* rhenium [P6$_{3}$/mmc, #194], O in an interstitial position ($\mathrm{O_{i}}$), O$_{2}$ partial pressure of 1 bar, provided no compound precipitates: r²SCAN+rVV10 on rescaled r²SCAN geometries (remark: the same calculation in r2SCAN missed its lab check on heats of solution) log₁₀ solubility of O (O/host atomic ratio) at 100 °C -4.9, log₁₀ solubility of O (O/host atomic ratio) at 400 °C -4.9, log₁₀ solubility of O (O/host atomic ratio) at 800 °C -4.8
* diffusion of Zn along the fcc Ir Σ5 (210)[001] symmetric tilt GB: RPBE (remark: the same calculation in r2SCAN missed its lab check) E(substitutional Zn) − E(most stable Zn state there) 0.00 eV, ΔE(Zn_Ir–V_Ir) vs. the lowest-energy Zn configuration there 0.95 eV, energy of the Zn interstitial/interstitialcy relative to the lowest-energy Zn configuration there 0.92 eV
* Al diffusion along the Σ19 (116)[1-10] symmetric tilt grain boundary in bcc Mo: PBEsol (remark: the same calculation in r2SCAN missed its lab check) energy barrier for migration along [1-10] of the pair formed by Al on a Mo site and a Mo vacancy 1.36 eV, activation energy for migration of the Al interstitial or interstitialcy along [1-10] 1.23 eV
* wurtzite aluminum nitride [P6$_{3}$mc, #186], K replacing Al (KAl), charge -1, spin 1/2, about Cs symmetry, nucleus: Al with 4 N at 1.88 to 1.91 Å, 3.19 Å from the atom with the most spin: PBEsol on HSE06 geometries (remark: the isotropic part lacks core polarization) isotropic hyperfine parameter a for ²⁷Al 0.56 MHz, axial part b of the aluminum-27 hyperfine interaction (A∥ = A$_{iso}$ + 2b) 0.61 MHz